Relaxed structures from a DFT study of an O vacancy near the interface of amorphous La2O3 on amorphous HfO2

They can include metastable forms and reference structures, such as a clean host or a free molecule. Learned potentials proposed many of the starting structures, and made any amorphous part.

A reaction's end (HHf40La36O133, charge +1), relaxed in HSE06:
210
Lattice="11 0 0 0 11 0 0 0 24.8596" pbc="T T T"
La 1.977 9.178 0.107
La 1.188 4.681 0.287
O 4.428 6.156 0.305
Hf 9.668 7.124 0.345
O 8.286 2.177 0.367
O 0.581 7.392 0.863
La 7.582 10.533 0.892
O 0.732 10.845 0.895
La 4.402 1.935 1.1
O 0.325 3.017 1.506
La 7.609 4.35 1.462
O 8.857 8.518 1.461
O 5.914 8.585 1.57
O 9.516 5.628 1.713
O 2.887 8.567 2.069
O 6.032 0.588 2.28
O 3.814 3.747 2.409
La 4.033 5.952 2.832
La 0.793 0.769 2.997
O 6.391 5.718 3.06
O 3.275 0.801 3.192
La 4.576 9.76 3.223
La 0.801 7.946 3.307
La 7.726 7.694 3.411
O 9.538 0.175 3.49
O 8.161 3.476 3.538
La 10.653 4.25 3.664
O 1.595 5.86 3.702
La 7.595 1.246 4.01
O 9.752 7.827 4.489
O 6.604 9.345 4.519
O 1.104 9.979 4.495
O 1.017 2.569 4.552
La 3.494 2.742 4.557
O 4.273 4.95 5.034
O 3.876 8.231 5.041
La 6.591 4.532 5.214
O 5.809 2.275 5.295
La 9.887 10.053 5.682
O 10.103 4.352 5.847
O 7.335 6.623 5.873
O 8.44 0.838 6.188
La 2.666 10.462 6.221
La 2.648 6.397 6.349
La 5.708 8.259 6.522
La 9.628 6.516 6.63
O 0.699 7.565 6.595
O 2.837 1.926 6.771
La 0.507 2.643 6.913
O 5.105 10.464 7.154
O 0.584 10.864 7.174
La 6.584 1.237 7.417
O 1.698 4.524 7.683
O 9.164 8.761 7.71
O 4.337 5.817 7.938
O 3.057 8.741 7.854
O 6.443 3.528 8.018
La 3.905 3.484 8.287
La 0.663 8.876 8.53
O 9.531 5.729 8.905
O 5.93 8.095 9.126
O 0.318 2.443 9.415
La 4.343 9.997 9.377
O 7.445 0.249 9.535
La 7.466 4.996 9.458
O 4.468 1.37 9.583
La 8.024 8.975 9.684
La 0.616 4.969 9.875
La 3.962 6.669 9.984
O 1.692 7.114 10.004
O 2.084 10.373 10.028
La 9.72 0.898 10.249
O 2.856 4.008 10.374
O 10.249 9.631 10.394
H 8.684 3.25 10.523
La 2.114 1.481 10.722
O 5.882 4.128 11.109
La 6.146 1.825 11.285
O 3.909 8.601 11.557
O 7.84 5.964 11.699
La 1.33 8.866 11.772
O 8.374 1.217 12.148
O 0.084 1.354 12.236
O 4.422 5.913 12.319
O 7.677 9.564 12.313
O 3.833 1.692 12.368
O 0.881 4.649 12.399
O 10.788 7.14 12.358
La 3.139 3.955 12.771
Hf 6.379 5.169 12.815
La 9.658 3.202 12.963
La 8.671 7.683 13.093
O 2.035 10.737 13.217
O 7.23 3.342 13.341
Hf 4.237 7.712 13.322
O 2.23 7.47 13.546
O 6.031 0.8 13.576
Hf 8.042 10.985 13.633
O 6.235 7.204 13.658
Hf 0.722 6.175 13.799
Hf 3.873 0.394 13.987
O 9.865 9.896 14.131
Hf 0.43 0.569 14.171
O 4.399 9.453 14.406
O 5.21 4.378 14.452
O 9.589 1.525 14.561
O 1.307 2.299 14.617
O 10.569 4.567 14.716
O 7.896 5.853 14.821
Hf 6.289 2.482 14.947
O 2.373 5.03 14.863
O 10.306 7.246 15.018
O 4.197 1.998 15.072
O 7.646 8.975 15.424
O 4.452 7.062 15.456
O 7.486 0.778 15.66
Hf 6.551 7.133 15.738
O 2.697 10.882 15.893
Hf 1.121 3.723 15.977
O 8.053 3.32 16.064
Hf 4.121 4.899 16.106
Hf 9.385 5.471 16.147
Hf 9.711 8.938 16.069
O 10.977 0.017 16.201
Hf 3.937 9.114 16.399
O 5.106 0.019 16.472
Hf 9.272 1.448 16.702
O 5.449 3.039 16.857
O 2.908 3.436 16.853
O 0.395 5.663 16.88
O 8.685 7.212 17.045
Hf 6.818 10.261 17.027
Hf 3.769 1.534 17.166
O 10.683 2.906 17.162
O 5.923 5.584 17.186
O 2.224 8.381 17.185
O 5.745 8.46 17.191
O 8.814 10.429 17.427
O 3.34 6.039 17.624
Hf 1.445 10.351 17.564
O 10.844 8.945 17.742
Hf 7.101 3.672 17.863
O 1.854 1.382 18.04
O 8.746 4.899 18.036
O 7.875 1.82 18.205
Hf 1.429 6.596 18.301
O 3.484 10.32 18.255
O 1.421 4.504 18.999
Hf 4.825 6.25 18.964
O 6.241 10.3 18.978
O 10.098 1.051 19.067
O 4.623 1.686 19.136
Hf 0.574 2.626 19.162
Hf 8.882 6.521 19.199
O 8.476 8.501 19.243
Hf 9.846 10.009 19.327
O 6.839 6.519 19.616
O 10.855 6.944 19.646
O 0.918 10.322 19.577
O 4.451 4.554 19.832
O 7.03 3.428 19.866
Hf 4.468 10.79 19.939
O 2.714 6.633 20.078
O 4.78 7.927 20.094
Hf 6.678 8.619 20.155
Hf 8.432 1.855 20.35
O 9.942 3.279 20.312
O 1.717 2.61 20.841
Hf 5.261 2.843 20.79
Hf 2.431 4.671 20.822
O 8.498 10.76 20.791
O 3.154 9.642 21.148
O 10.345 9.107 21.249
O 9.063 5.856 21.287
O 5.738 9.957 21.4
O 0.643 5.199 21.507
Hf 1.228 9.939 21.481
O 6.71 1.683 21.637
O 4.123 1.053 21.652
Hf 3.61 7.642 21.85
O 7.564 7.942 21.806
Hf 10.822 7.014 21.936
O 3.73 3.498 22.027
Hf 10.108 4.028 22.27
O 6.118 4.234 22.315
O 9.087 2.19 22.412
O 1.541 8.116 22.43
Hf 7.357 5.941 22.511
Hf 8.582 9.559 22.536
O 2.997 5.835 22.581
O 1.099 0.431 22.698
O 5.383 6.679 22.702
Hf 2.486 2.009 22.818
Hf 5.002 10.71 23.121
O 0.639 3.115 23.372
O 8.397 4.39 23.421
O 9.708 8.071 23.37
Hf 7.263 2.565 23.493
Hf 4.51 4.763 23.621
O 4.109 8.819 23.649
O 10.612 5.737 23.663
O 6.694 9.433 23.832
O 9.082 10.724 23.976
O 3.381 0.584 24.13
O 6.066 0.978 24.204
O 3.075 3.389 24.381
O 7.423 6.622 24.456
La 10.481 1.422 24.583
Hf 5.685 7.739 24.65
O 5.862 3.623 24.78

A reaction's end (HHf40La36O133, charge +1), relaxed in HSE06:
210
Lattice="11 0 0 0 11 0 0 0 24.8596" pbc="T T T"
La 1.973 9.235 0.048
O 4.433 6.176 0.292
Hf 9.613 7.131 0.28
O 8.257 2.2 0.37
La 1.144 4.759 0.46
O 0.527 7.486 0.742
La 7.582 10.529 0.907
O 0.801 10.912 0.917
La 4.486 1.993 1
O 0.262 2.989 1.544
La 7.579 4.359 1.456
O 8.87 8.519 1.46
O 5.953 8.578 1.534
O 9.505 5.625 1.646
O 2.86 8.598 2.016
O 5.939 0.578 2.253
O 3.947 3.644 2.464
La 4.012 5.902 2.791
O 1.487 5.651 2.949
O 6.365 5.714 3.031
La 0.788 0.709 3.052
La 0.729 7.866 3.119
La 4.588 9.707 3.198
O 9.507 0.212 3.416
La 7.729 7.651 3.382
O 8.117 3.476 3.527
La 10.566 4.163 3.615
O 3.197 0.548 3.779
La 7.531 1.231 4.011
O 9.791 7.681 4.43
O 0.973 9.819 4.427
O 6.73 9.432 4.464
O 0.981 2.558 4.552
La 3.492 2.737 4.613
O 4.174 5.013 5.035
O 4 8.203 5.001
La 6.529 4.554 5.23
O 5.81 2.316 5.296
La 9.847 10.011 5.599
O 7.331 6.668 5.751
O 10.074 4.306 5.858
O 8.456 0.842 6.143
La 2.684 10.52 6.062
La 2.8 6.527 6.51
La 5.862 8.418 6.461
La 9.628 6.469 6.577
O 0.722 7.414 6.69
O 2.775 1.94 6.777
La 0.437 2.602 6.884
O 0.588 10.826 7.038
O 5.106 10.563 7.101
La 6.667 1.281 7.454
O 9.088 8.747 7.568
O 3.114 8.706 7.755
O 1.567 4.431 7.868
O 6.409 3.555 7.962
O 4.245 5.715 8.06
La 3.798 3.401 8.382
La 0.753 8.931 8.444
O 9.277 6.152 8.956
O 5.97 8.168 9.02
La 4.414 10.058 9.31
O 0.095 2.046 9.401
La 7.618 4.653 9.547
O 7.199 0.362 9.65
O 4.343 1.373 9.634
La 8.249 8.215 9.574
H 10.37 2.679 9.672
La 0.749 5.133 9.991
La 4.249 6.737 10.018
O 1.865 7.118 10.027
O 2.109 10.3 10.008
O 10.278 9.295 10.35
La 9.374 0.433 10.452
O 2.692 3.795 10.473
La 2.022 1.342 10.876
O 5.908 4.082 11.152
La 6.066 1.735 11.334
O 7.717 6.121 11.584
O 3.993 8.608 11.589
La 1.39 8.78 11.742
O 0.005 1.163 12.3
O 8.301 1.278 12.265
O 4.453 5.903 12.333
O 10.809 7.058 12.34
O 7.894 9.661 12.305
O 3.813 1.643 12.418
O 0.929 4.628 12.454
La 3.17 3.921 12.81
Hf 6.415 5.194 12.825
La 9.741 3.116 12.978
La 8.708 7.719 13.083
O 2.059 10.719 13.208
Hf 4.25 7.702 13.35
O 7.276 3.398 13.399
O 2.24 7.447 13.561
O 6.032 0.785 13.655
O 6.253 7.252 13.672
Hf 8.059 0.009 13.751
Hf 0.73 6.152 13.837
Hf 3.886 0.384 14.049
Hf 0.457 0.483 14.237
O 9.919 9.855 14.219
O 4.389 9.433 14.438
O 5.22 4.407 14.463
O 9.573 1.439 14.617
O 1.251 2.293 14.604
O 10.566 4.548 14.732
O 7.891 5.864 14.787
O 2.374 5.02 14.888
Hf 6.297 2.53 14.961
O 10.291 7.224 15.02
O 4.181 2.04 15.081
O 7.63 9.035 15.408
O 4.464 7.055 15.478
O 7.458 0.842 15.737
Hf 6.57 7.154 15.744
O 2.652 10.885 15.877
Hf 1.115 3.711 15.985
O 8.07 3.38 16.093
Hf 4.126 4.901 16.122
Hf 9.351 5.428 16.137
Hf 9.688 8.894 16.105
O 10.98 0.058 16.282
O 5.068 0.02 16.441
Hf 3.931 9.1 16.415
Hf 9.284 1.446 16.754
O 5.448 3.066 16.869
O 2.9 3.442 16.874
O 0.372 5.664 16.881
O 8.617 7.202 17.008
Hf 6.796 10.297 17.035
Hf 3.762 1.556 17.177
O 10.678 2.924 17.184
O 5.926 5.598 17.207
O 2.211 8.381 17.194
O 5.748 8.478 17.2
O 8.798 10.423 17.436
O 3.334 6.045 17.627
Hf 1.441 10.354 17.582
O 10.836 8.929 17.761
Hf 7.096 3.696 17.889
O 1.858 1.395 18.056
O 8.748 4.912 18.061
O 7.86 1.841 18.232
O 3.481 10.333 18.246
Hf 1.414 6.598 18.293
O 1.415 4.51 19.003
Hf 4.816 6.257 18.967
O 6.232 10.33 18.977
O 10.079 1.068 19.051
O 4.621 1.705 19.13
Hf 0.569 2.638 19.174
Hf 8.876 6.524 19.221
O 8.465 8.504 19.228
Hf 9.83 10.022 19.327
O 10.851 6.948 19.648
O 0.897 10.359 19.579
O 6.828 6.519 19.653
O 4.437 4.56 19.836
O 7.024 3.455 19.889
Hf 4.456 10.809 19.938
O 2.708 6.647 20.069
O 4.766 7.957 20.062
Hf 6.668 8.634 20.142
O 9.942 3.283 20.333
Hf 8.425 1.876 20.353
Hf 5.245 2.856 20.798
Hf 2.423 4.687 20.821
O 8.486 10.779 20.786
O 1.701 2.621 20.86
O 3.134 9.663 21.126
O 10.336 9.128 21.237
O 9.057 5.878 21.274
O 5.723 9.969 21.388
O 0.635 5.204 21.503
Hf 1.212 9.963 21.479
O 4.118 1.071 21.641
O 6.702 1.694 21.636
Hf 3.6 7.671 21.822
O 7.549 7.973 21.794
Hf 10.821 7.022 21.93
O 3.708 3.507 22.038
Hf 10.125 4.034 22.3
O 6.091 4.254 22.305
O 9.083 2.195 22.43
O 1.533 8.138 22.414
Hf 7.337 5.956 22.465
Hf 8.564 9.589 22.536
O 2.993 5.866 22.554
O 1.102 0.428 22.729
O 5.368 6.71 22.673
Hf 2.442 2.052 22.843
Hf 5.002 10.742 23.103
O 9.675 8.077 23.325
O 0.627 3.111 23.4
O 8.38 4.413 23.395
Hf 7.272 2.59 23.473
Hf 4.474 4.798 23.603
O 4.109 8.854 23.626
O 10.604 5.75 23.655
O 6.699 9.464 23.819
O 9.099 10.709 24.007
O 3.394 0.629 24.124
O 6.08 0.998 24.187
O 3.052 3.455 24.409
O 7.416 6.646 24.413
La 10.47 1.446 24.631
Hf 5.68 7.761 24.615
O 5.847 3.642 24.756
